DFT results

## hexagonal Al1 Pd1 Ti1 (P6$_3$/mmc, #194)
PET-OMat-S (machine-learned potential) results
formation energy: -0.69 eV/atom

## Mo3Ru3AgAl (Pmm2)
DFT (PBEsol) results
formation energy: 0.17 eV/atom

## ScNi2Al5 (Immm)
DFT (PBEsol) results
formation energy: -0.49 eV/atom

## tetragonal Bi1 O4 P1 (I4$_1$/a, #88)
hybrid DFT (HSE06) results
formation energy: -1.98 eV/atom
experiment: Bi1 O4 P1 (monoclinic, P21/c): formation enthalpy = -1173 kJ/mol